solid Sc(hfac)3, molecular crystal, space group P-3, 6 formula units per primitive cell, hypothetical packing copied from the Mo analogue
functional: rev-vdW-DF2
average scandium–oxygen bond length: 2.104 Å
closest approach of fluorine and hydrogen atoms in different molecules: 2.40 Å
closest approach of fluorine and carbon atoms in different molecules: 3.06 Å
closest approach of fluorine atoms in different molecules: 2.86 Å
closest approach of scandium and fluorine atoms in different molecules: 3.92 Å